Calculated properties

| Formula | Symmetry | Method | Cell volume per atom [Å³/atom] |
|---|---|---|---|
| CrFeO₃ | Pnma | r2SCAN+U | 10.8 |